Simulation summary

Crystal; Case; Theory; Remark; Result
an O vacancy near the interface of orthorhombic Hf0.5Zr0.5O2(100) on amorphous Al2O3; 2.1 Å into the orthorhombic Hf0.5Zr0.5O2 from interface 1, at a site bonded to 2 Hf + 1 Zr; HISS; "one site in one model; a metastable level in HSE06; the same calculation in HSE06 missed its lab check"; "transition level above valence band of orthorhombic Hf0.5Zr0.5O2 (0/-1) 6.28 eV; transition level above valence band of orthorhombic Hf0.5Zr0.5O2 (-1/-2) 5.96 eV"
V_O–NH complex near the o-Hf0.5Zr0.5O2(100)/a-SiO2 interface; within orthorhombic-phase Hf0.5Zr0.5O2 at a distance of 0.3 Å from interface 1; HISS; "one site in one model; a metastable level in HSE06; the same calculation in HSE06 missed its lab check"; transition level above valence band of orthorhombic Hf0.5Zr0.5O2 (+1/0) 1.59 eV